Computed values

[rev-vdW-DF2] CHCHCCO* → CHCHC* + CO* on Rh(100) (remark: not checked against measurements): reaction energy (each species adsorbed separately) = -0.53 eV
[rev-vdW-DF2] reaction Al(C2H5)(dmap)* → Al(dmap)* + C2H5* on Al/Cu-terminated η2-CuAl(001) (axes b < c < a), dmap: 1-dimethylamino-2-propoxide (remark: this method puts whole depositions too far uphill): reaction energy (each species adsorbed separately) = -0.16 eV
[RPBE//rev-vdW-DF2] NiSi(010) surface step CH3CH(CH3)NH2(ad) → CH3CH(CH3)NH(ad) + H(ad) (Ni/Si-terminated, cell edges b < a < c) (remark: not checked against measurements): reaction energy (each species adsorbed separately) = -0.13 eV
[r2SCAN+rVV10//rev-vdW-DF2] HCOOH* + F* → HCOO* + HF* step on the (100) surface of Ir (remark: not checked against measurements): reaction energy (each species adsorbed separately) = -0.24 eV
[RPBE//r2SCAN+rVV10] hydroxylated α-Al2O3(0001) surface bearing 5.1 terminal OH and 5.1 bridging OH per nm², reaction O-H* + MgCp2 → O-Mg(C5H5)* + CpH (first ligand exchange), cell area 1.37 nm² (remark: not checked against measurements; other bonds change too): reaction energy (from the separated reactants to the separated products) = 0.05 eV, reaction energy (from the separated reactants to the adsorbed products, before desorption) = 0.42 eV, desorption energy of the gaseous product = -0.37 eV
[RPBE//rev-vdW-DF2] the reaction Al(CH3CH(CH2)CH3)(CH3O)* → Al(CH3O)* + CH3CH(CH2)CH3* on Al-terminated D023-ZrAl3(110) (remark: this method puts whole depositions too far uphill): reaction energy (each species adsorbed separately) = 0.72 eV
[ωB97M-V//r2SCAN+rVV10] fluorinated (10-10) facet of wurtzite-phase ZnO carrying 11.9 F per square nanometre, ligand transfer F* + AlF(CH3)2 → CH3* + AlF2(CH3), which hands CH3 to a top Zn atom (originally bonded to 4 F and 1 O), 1.34 nm² supercell (remark: not checked against measurements; the surface is metastable, as it has a lower form): reaction energy (from the separated reactants to the separated products, in the surface's lowest form found) = -0.52 eV
[optB88-vdW//rev-vdW-DF2] the reaction CH3NN* → CH2NN* + H* on Pt(111) (remark: not checked against measurements): reaction energy (each species adsorbed separately) = 0.28 eV
[RPBE//rev-vdW-DF2] reaction Al(CH3)2* + CuCl* → Al(CH3)2Cl* + Cu* on Al/Cu-terminated θ-CuAl2(101) (remark: this method puts whole depositions too far uphill): reaction energy (each species adsorbed separately) = -0.25 eV
[r2SCAN+rVV10//rev-vdW-DF2] the reaction CHCHCHCCH* + O* → CHCCHCHC* + OH* on Cu(111) (remark: not checked against measurements): reaction energy (each species adsorbed separately) = -0.10 eV
[rev-vdW-DF2] surface reaction NH2* + O* → NH* + OH* on ScSi(010) (setting c < a < b) with a mixed Sc/Si surface termination (remark: not checked against measurements): reaction energy (each species adsorbed separately) = 0.69 eV
[r2SCAN+rVV10] InN (000-1) surface, 2×2, In adatoms, otherwise adsorbate-free, reaction H2O(g) → OH* + H* (dissociative adsorption; OH goes to the In adatom and H to the N rest atom) at an adatom and the nearest rest atom (bare In and bare N), 1.30 nm² supercell (remark: not checked against measurements): reaction energy (from the separated reactants to the product) = -2.72 eV
[r2SCAN+rVV10] amorphous InGaZnO4, reaction In-O + NH3 → In-NH2 + H-O of one molecule with one In-O bond, mean over 3 typical bonds (remark: this method missed its lab check on reaction energies; a learned potential made the glass; the search is unsure in glasses with a metal; at some sites the attacked bond doesn't fully break): reaction energy (from the free gas and the empty glass, negative if favourable) = 1.48 eV
[r2SCAN+rVV10//rev-vdW-DF2] CH3N(CH3)CH2CHN(CH3)CH3* → CH3N(CH3)CH2CH* + N(CH3)2* on Co/Si-terminated CoSi2(110) (remark: not checked against measurements): reaction energy (each species adsorbed separately) = -1.00 eV
[RPBE//rev-vdW-DF2] reaction SiBr* → Br* + Si* on Si-terminated ZrSi2(021) (axes c < a < b) (remark: not checked against measurements): reaction energy (each species adsorbed separately) = -0.21 eV
[rev-vdW-DF2] reaction Al(CH3CH(CH2)CH3)3* + Ni(tmeda)Cl2* → Al(CH3CH(CH2)CH3)3Cl* + Ni(tmeda)Cl* on Al-terminated NiAl(100), tmeda: tetramethylethylenediamine (remark: this method puts whole depositions too far uphill): reaction energy (each species adsorbed separately) = 0.00 eV
[RPBE//rev-vdW-DF2] reaction SiCH3* → CH3* + Si* on Ni-terminated δ-Ni2Si(100) (axes b < a < c) precovered with 2.9 PF3 per nm², supercell area of 1.05 nm² (remark: not checked against measurements): reaction energy (each species adsorbed separately) = 0.58 eV
[r2SCAN+rVV10//rev-vdW-DF2] reaction Mo((CH3)3CN)(N(CH3)2)2* → Mo((CH3)3CN)(N(CH3)2)* + N(CH3)2* on Si-terminated Mo5Si3(110) (remark: this method puts whole depositions too far uphill; a ligand is bound by another atom than usual): reaction energy (each species adsorbed separately) = -1.37 eV
[r2SCAN+rVV10//rev-vdW-DF2] SiH3CH3(ads) → SiH2CH3(ads) + H(ads) on MoSi2(112) (tetragonal, Si termination, F precoverage 16.9 nm⁻²), supercell area of 1.24 nm² (remark: not checked against measurements; the surface itself rearranges; the layer rearranges into a higher form than its reference, and a lower one may exist; an adsorbed state may be short-lived; the layer has a lower arrangement that the search missed; may include a further rebuilding of the surface): reaction energy (each species adsorbed separately) = 0.35 eV
[rev-vdW-DF2//r2SCAN+rVV10] hydroxylated monoclinic HfO2(001), with 7.6 bridging OH per nm², reaction O-H* + O-Ta(NMe2)4* → (O)2Ta(NMe2)3* + HNMe2 (later ligand exchange; following O-H* + Ta(NMe2)5 → O-Ta(NMe2)4* + HNMe2; the grafted Ta is bonded to two O and one OH of the surface), 1.06 nm² cell (remark: not checked against measurements): reaction energy (to the separated products, at the best site found) = -0.70 eV, reaction energy (to the adsorbed products, before desorption) = -0.87 eV
[optB88-vdW//rev-vdW-DF2] reaction Hf(NH2)(Cp)* → Hf(NH2)* + (Cp)* on Hf/N-terminated HfN(100) (remark: this method puts whole depositions too far uphill): reaction energy (each species adsorbed separately) = 1.21 eV
[r2SCAN+rVV10] amorphous organosilica (SiCOH) with a quarter of its siloxane linkages replaced by Si-CH2-Si (represented by Si32C16O48H32), reaction Si-C + H2S → Si-SH + H-C of one molecule with one Si-C bond, lowest obtained in a survey of bonds of the same type (remark: this method missed its lab check on reaction energies; the glass is a bond-switching model): reaction energy (from the free gas and the empty glass, negative if favourable) = -0.64 eV
[RPBE//rev-vdW-DF2] CH3N(CH3)CH2CH2NCH2_ads → CH3N(CH3)CH2CH2NCH_ads + H_ads on aluminum-terminated Ni2Al3(10-11) (remark: not checked against measurements): reaction energy (each species adsorbed separately) = -0.04 eV
[optB88-vdW//rev-vdW-DF2] CH3* + SiCl* formation from SiClCH3* on the (210) plane of HfSi with a terminating Si layer (unit cell edges b < c < a) (remark: not checked against measurements): reaction energy (each species adsorbed separately) = 0.81 eV
[HSE06-D3(BJ)//r2SCAN+rVV10] (110) surface of germanium with every outermost atom terminated by a single hydrogen atom, etch step (*Ge)(*GeH)2GeH → the surface without it + GeH2(g) (GeH2 leaving, with its neighbour's H), cell area 1.36 nm² (remark: r2SCAN+rVV10 missed its lab check on desorption; for the first to leave a perfect terrace): reaction energy (to the separated products) = 5.03 eV
[RPBE//r2SCAN+rVV10] (110) face of GaAs with no preadsorbed species, etch step (*AsH)(*F)GaF2 → the surface without it + GaF3(g) (GaF3 leaving; once the site has reacted with 3 HF), cell area 1.35 nm² (remark: not checked against measurements; it's only for a move to another site): reaction energy (to the adsorbed products, before desorption) = 0.01 eV
[optB88-vdW//rev-vdW-DF2] surface reaction SiH2CH3* → CH3* + SiH2* on C54 TiSi2(131) (Si/Ti termination, a < b < c setting) (remark: not checked against measurements): reaction energy (each species adsorbed separately) = 0.14 eV
[HSE06-D3(BJ)//r2SCAN+rVV10] bare monoclinic ZrO2(001) slab, etch step (*Cl)3(*O)(*OH)ZrCl → the surface without it + ZrCl4(g) (ZrCl4 leaving; once the site has reacted with 4 HCl), cell area 1.07 nm² (remark: not checked against measurements; the surface is metastable, as it has a lower form): reaction energy (to the separated products) = 3.03 eV
[rev-vdW-DF2//r2SCAN+rVV10] Ru(10-10) with 9.8 O/nm² on the terrace, etch step *RuO + *O → RuO2(g) (the Ru is an adatom, and takes O from the terrace), 0.92 nm² supercell (remark: not checked against measurements; another form of the site takes a further ligand with no barrier; its electronic state is in doubt; r2SCAN+rVV10's magnetism here may be an artefact): reaction energy (to the adsorbed products, before desorption) = -0.25 eV, reaction energy (to the adsorbed product in its lowest form found) = -1.64 eV
[optB88-vdW//rev-vdW-DF2] elementary reaction SiH3CH3* → SiH2CH3* + H* on Si-terminated WSi2(112) (tetragonal phase) at a preadsorbed Si coverage of 14.5 nm⁻², supercell area of 1.24 nm² (remark: not checked against measurements; the surface itself rearranges; the layer rearranges into a lower form than its reference; an adsorbed state may be short-lived; the search may have missed a lower arrangement of the layer): reaction energy (each species adsorbed separately) = -1.24 eV
[RPBE//rev-vdW-DF2] reaction Ti(N(CH3)2)3(Cp)* → Ti(CH3NCH2)(N(CH3)2)2(Cp)* + H* on Si-terminated TiSi(210) (axes b < c < a) (remark: this method puts whole depositions too far uphill): reaction energy (each species adsorbed separately) = 1.12 eV
[HSE06-D3(BJ)//r2SCAN+rVV10 with a ωB97M-V cluster correction] amorphous SiO2 with a surface OH density of 4.1 nm⁻², reaction O-H* + O-SiHMe(OEt)* → (O)2SiHMe* + EtOH (later ligand exchange; following O-H* + SiHMe(OEt)2 → O-SiHMe(OEt)* + EtOH; the grafted Si is bonded to one O of the surface), cell area 1.45 nm² (remark: not checked against measurements; one patch of a glass that a learned potential made; the reference surface relaxed to a lower form): reaction energy (to the separated products) = 0.87 eV, reaction energy (to the adsorbed products, before desorption) = 0.42 eV, desorption energy of the gaseous product = 0.45 eV